Simulation summary

## rhombohedral In3Al4P4As3 (R3m), at 1.5 GPa
HSE results
computed energy gap: 1.3 eV

## orthorhombic BaLaGe2 (Cmcm)
GGA-PBEsol results
E_f: -0.8 eV/atom

## LuSiO (R-3m), +2.25% shear strain between [11-20] and [1-100]
HSE results
electron effective mass: 0.26 mₑ

## tetragonal Sc2ZrPd (P4/mmm), -0.5% biaxial strain in the (001) plane
TASK results
remark: doubtful: the average over energy may be far from the value at the Fermi level itself, and can even change the other way
mean density of states in a window of roughly ±0.2 eV centred on EF: 0.996 states/eV per atom